First-principles data

At the DFT-PBEsol level, La2Fe2P2N (C2/m) shows a Debye temperature derived from elastic moduli of 428.8 K.
According to DFT-r2SCAN, LaInZnSe$_{3}$ (P2$_{1}$/m) has a Debye temperature derived from elastic moduli of 181.6 K.
According to DFT-HSE06, Ga$_{4}$Si$_{2}$SeS (I$\bar{4}$) has a Debye temperature derived from elastic moduli of 360.4 K.
According to PET-OMat-S (machine-learned potential), Nb$_{8}$Cu$_{3}$NiAl$_{12}$ (R$\bar{3}$m) has a Debye temperature derived from elastic moduli of 550.6 K.
At the PET-OMat-S (machine-learned potential) level, AgCdGaSe$_{3}$ (Cc) shows a Debye temperature derived from elastic moduli of 190.5 K.
According to DFT-HSE06, NaLi$_{2}$Rh$_{3}$S$_{6}$ (R$\bar{3}$) has a Debye temperature derived from elastic moduli of 387.5 K.
At the DFT-PBEsol level, InGa3N2Sb2 (Cm) shows a Debye temperature derived from elastic moduli of 283.0 K.
According to PET-OMAD-S (machine-learned potential), CsKS$_{2}$ (P$\bar{6}$2m) has a Debye temperature derived from elastic moduli of 183.7 K.
At the MACE-MPA-0 (machine-learned potential) level, Mn$_{4}$Co$_{3}$Ni (Fmm2) shows a Debye temperature derived from elastic moduli of 478.7 K.
At the DFT-PBEsol level, In$_{6}$PSb$_{5}$ (C2) shows a Debye temperature derived from elastic moduli of 204.4 K.
According to PET-OMAD-S (machine-learned potential), Ca2Cd2P3 (C2/m) has a Debye temperature derived from elastic moduli of 334.8 K.
At the DFT-PBEsol level, ZrTiPt2Si2 (Pmc21) shows a Debye temperature derived from elastic moduli of 423.7 K.